Computed values

## Ag4Zn2Sn2S2Te5I (space group P1), close pair
MS0 results
remark: doubtful: it includes the strain energy of another functional's geometry
pair interaction energy E_int (negative values indicate attraction): -0.336 eV

## Cd2Zn3S2Se3 (space group R3m)
Stillinger-Weber (force field) results
lowest optical phonon frequency at Γ (imaginary shown as negative): 46.78 cm^-1

## (11-20) Ti3Pt2NiSi3 surface (space group P3m1), 8.1 Å thin film
MS-PBEl results
remark: doubtful: it includes the strain energy of another functional's geometry
γ_surf: 2.23 J m⁻²

## Hf3Ti4C2N5 (space group R3m)
r²SCAN+SOC results
remark: doubtful: it includes the strain energy of another functional's geometry
formation energy: -1.68 eV/atom

## MgLa2Cu4Si3 (space group P-4m2)
r2SCAN meta-GGA results
near-Fermi-level density of states (DOS, window half-width ≈ 0.4 eV): 0.419 states/eV per atom

## PdAuIn (space group R-3m)
r2SCAN meta-GGA results
lattice constant a: 4.437 angstrom
c: 20.56 angstrom
ρ: 11.89 g/cm³
mean nearest-neighbour (NN) spacing: 2.736 angstrom
minimum distance between any two atoms: 2.667 angstrom

## CrFCl2 (space group Immm)
DD-RSH-CAM results
calculated max. energy gap near E_F: 5.739 eV
calculated energy separation between the highest filled and lowest empty states: 5.739 eV
maximum local spin moment: 2.651 μB

## TiMoGe4 (space group C2/m), neutral V_Mo defect, 36-atom simulation cell
r²SCAN+SOC results
near-Fermi-level density of states (DOS, window half-width ≈ 0.4 eV): 0.456 states/eV per atom

## InAl7PAs7 (space group Cm), neutral P_As defect (site 4 of 5), 32-atom simulation cell
DFT (PBEsol) results
calculated max. energy gap near E_F: 1.228 eV
calculated energy separation between the highest filled and lowest empty states: 1.228 eV

## (100) Y3Co surface (space group Pnma), 6.9 Å thin film
MACE-MPA-0 (machine-learned potential) results
γ_surf: 0.90 J m⁻²

## (110) VWGeSi3 surface (space group P4mm), 6.8 Å thin film
HSE06 hybrid DFT results
near-Fermi-level density of states (DOS, window half-width ≈ 0.2 eV): 0.560 states/eV per atom

## Sc2InAlN4 (space group Cmmm), neutral V_N defect (next to 2 Al, 2 In and 2 Sc), 48-atom supercell, elemental reference states
DFT (PBEsol) results
energy of formation: 2.24 eV

## (001) Mo4AlS8 surface (space group I-4m2), 9.7 Å thin film
HSE06 hybrid DFT results
remark: doubtful: it includes the strain energy of another functional's geometry
γ_surf: 0.40 J m⁻²

## ZrNb2C3 (space group Immm), neutral V_Zr defect, 30-atom supercell, elemental reference states
HSE06 hybrid DFT results
remark: doubtful: it includes the strain energy of another functional's geometry
energy of formation: 6.54 eV

## Pb4Se3Te (space group Imm2)
HSE06 hybrid DFT results
calculated band gap: 0.44 eV

## Ti3Au4 (space group I4/mmm), (100) surface, 5.0 Å film
r2SCAN meta-GGA results
remark: doubtful
near-Fermi-level density of states (DOS, window half-width ≈ 0.2 eV): 0.719 states/eV per atom
spin polarization near the Fermi level: 18.79 %
maximum local spin moment: 1.413 μB

## NbCuSe2 (space group P63mc)
r2SCAN meta-GGA results
near-Fermi-level density of states (DOS, window half-width ≈ 0.4 eV): 0.088 states/eV per atom

## NbW3S3Se5 (space group Pm), neutral V_S defect (site 3 of 3), 24-atom simulation cell
MS-PBEl results
near-Fermi-level density of states (DOS, window half-width ≈ 0.4 eV): 0.303 states/eV per atom

## (010) Cd3Se2Te surface (space group Cc), 11.4 Å thin film
DFT (PBEsol) results
ionization energy: 5.52 eV

## (100) ordered InP0.5As0.5 surface (space group Pmn21), 10.6 Å thin film
HISS results
calculated band gap: 1.79 eV

## MnNi3 (space group P63/mmc), Fe_Mn defect, sublattice concentration 1/6
AM05 results
near-Fermi-level density of states (DOS, window half-width ≈ 0.4 eV): 1.266 states/eV per atom
spin polarization near the Fermi level: -1.90 %
net spin magnetization integrated over the cell: 29.06 μB
maximum local spin moment: 3.148 μB

## AgTlO2 (space group R-3m)
BLYP results
near-Fermi-level density of states (DOS, window half-width ≈ 0.2 eV): 0.245 states/eV per atom
Fermi-surface average of v_F: 2.151 10⁵ m/s

## Ti4Ir2Ru (space group P-1)
r2SCAN meta-GGA results
volume per atom: 14.8 A^3/atom

## BaMgZnGa2 (space group I-4m2), (100) surface, 4.5 Å film
r2SCAN meta-GGA results
mean nearest-neighbour (NN) spacing: 2.718 angstrom
film thickness (nucleus to nucleus): 3.669 angstrom
minimum distance between any two atoms: 2.476 angstrom